DFT results

When CuCoCl₃ in C2/m, no. 12 is calculated with r2SCAN+U+rVV10, the number of 3d electrons per copper atom in filled states is 9.8, the normalized first moment of the occupied Cu 3d projected density of states about the VBM is -0.86 eV, the number of 3d electrons per cobalt atom in filled states is 7.3, the normalized first moment of the occupied Co 3d projected density of states about the VBM is -4.80 eV, the number of 3p electrons per chlorine atom in filled states is 5.6 and the normalized first moment of the occupied Cl 3p projected density of states about the VBM is -4.51 eV.
We ran r2SCAN+rVV10 on RbKNaBP₂ in C2/m, no. 12 and found that its number of 4p electrons per rubidium atom in filled states is 6.0, its normalized first moment of the occupied Rb 4p projected density of states about the VBM is -11.64 eV, its number of 3p electrons per potassium atom in filled states is 6.0, its normalized first moment of the occupied K 3p projected density of states about the VBM is -14.05 eV, its number of 2p electrons per boron atom in filled states is 2.5 and its number of 3p electrons per phosphorus atom in filled states is 4.2.
We ran r2SCAN+rVV10 on RbPbNbS₄ in P2₁/m, no. 11 and found that its number of 4p electrons per rubidium atom in filled states is 6.0, its normalized first moment of the occupied Rb 4p projected density of states about the VBM is -9.90 eV, its number of 6s electrons per lead atom in filled states is 2.0, its normalized first moment of the occupied Pb 6s projected density of states about the VBM is -6.48 eV, its number of 6p electrons per lead atom in filled states is 1.4 and its number of 4d electrons per niobium atom in filled states is 3.9.
We ran DFT (r2SCAN) on Cd₂PaPuO₈ in Cmmm, no. 65 and found that its number of 4d electrons per cadmium atom in filled states is 9.9, its normalized first moment of the occupied Cd 4d projected density of states about the VBM is -6.40 eV, its number of 6d electrons per protactinium atom in filled states is 1.5, its normalized first moment of the occupied Pa 6d projected density of states about the VBM is -2.99 eV, its number of 5f electrons per protactinium atom in filled states is 1.6 and its normalized first moment of the occupied Pa 5f projected density of states about the VBM is -1.56 eV.